First-principles data

non-crystalline InGaZnO₄, Zn atom (neighbours O at 1.92, 1.93 and 2.02 Å; H at 1.87 Å; nearest metal Ga at 2.93 Å; 1.87 Å from the defect) at an O vacancy holding one H (charge +1; as H on metal; the missing O was bonded to 2 In and 2 Zn; nearest metals Zn at 1.9 Å, In at 2.0 Å, In at 2.4 Å, Zn at 2.5 Å and Zn at 3.8 Å)
functional: HSE06 ΔSCF on r2SCAN geometries
remark: not checked against measurements; a learned potential made the glass; without the cell's charged background, about 0.2 eV higher per unit of positive charge
Zn 2p BE shift vs. mean Zn BE of the defect-free film: 0.18 eV